Simulation summary

HfO$_2$ with the monoclinic P21/c structure and 12.5% cationic substitution by Sn, fully relaxed Hf$_{28}$Sn$_4$O$_{64}$ supercell, one special quasi-random structure
functional: r²SCAN+rVV10
mean Bader charge on Sn atoms: 2.61 e
mean Bader charge on Hf atoms: 2.73 e
mean Bader charge on O atoms: -1.35 e

antipolar orthorhombic (Pbca) Hf0.5Zr0.5O2 with Sn on 6.25% of the cation sites and uncompensated vacancies on 1.56% of the O sites, stress-free, one quasi-random Hf15Zr15Sn2O63 cell
functional: r²SCAN+rVV10
mean Bader charge on Sn atoms: 2.04 e
mean Bader charge on Hf atoms: 2.73 e
mean Bader charge on Zr atoms: 2.69 e
mean Bader charge on O atoms: -1.35 e

non-polar orthorhombic (Pbcn) HfO2 with Sn on 6.25% of the cation sites and uncompensated vacancies on 1.56% of the O sites, stress-free, one quasi-random Hf30Sn2O63 cell
functional: r²SCAN+rVV10
mean Bader charge on Sn atoms: 2.04 e
mean Bader charge on Hf atoms: 2.73 e
mean Bader charge on O atoms: -1.37 e

polar orthorhombic ZrO$_2$ containing Sn on 3.12% of cation sites and uncompensated V_O on 3.12% of O sites, fully relaxed Zr$_{31}$SnO$_{62}$ supercell, one special quasi-random structure
functional: r²SCAN+rVV10
mean Bader charge on Sn atoms: 0.60 e
mean Bader charge on Zr atoms: 2.67 e
mean Bader charge on O atoms: -1.35 e